Simulation summary

1. PdSe2 (Cmce): r²SCAN+rVV10 (remark: elastically unstable) crystal density 6.93 g cm⁻³; vs measured: PdSe2 (distorted pyrite-type orthorhombic, Pbca): density 6.77 g/cm³